First-principles data

gaseous Y(OH)(OEt)2⁻, doublet, anion of: diethoxo(hydroxo)yttrium by ωB97X-D3(BJ) => Hirshfeld charge on the Y atom 0.22 e, Hirshfeld charge on the hydroxo ligand -0.38 e, Hirshfeld charge on each ethoxo ligand -0.42 e, Hirshfeld spin population on the Y atom 0.94, Hirshfeld spin population on the hydroxo ligand 0.01, Hirshfeld spin population on each ethoxo ligand 0.02
gaseous YEt2(OH), name: diethyl(hydroxo)yttrium by ωB97X-D3(BJ) => Hirshfeld charge on the Y atom 0.76 e, Hirshfeld charge on each ethyl ligand -0.22 e, Hirshfeld charge on the hydroxo ligand -0.32 e